Crystal  System  Theory  Remark  Average oxygen–titanium distance for the bonds that attach the adsorbate to the surface [Å]  Mean Bader charge of the largest adsorbed fragment of a molecule [e]  Inhibitor-induced change in the dipole moment of the cell, relative to the uninhibited surface, positive if its positive end points away from the surface [e Å]
amorphous TiO2 with 4.1 OH per nm²  inhibitor layer of acetic acid (bound by AcOH + OH* → C2H3O2* + H2O), 1.46 nm² cell, 0.7 molecules per nm²  r2SCAN+rVV10  one patch of a glass that a learned potential made  2.02  -0.62  0.30
bare TiN(100)  full inhibitor layer of acetylacetone (enol) (bound by Hacac → C5H7O2* + ½ H2), 1.78 nm² cell, 3.4 molecules per nm²  r2SCAN+rVV10  its electronic state is in doubt  1.98  -0.82  0.19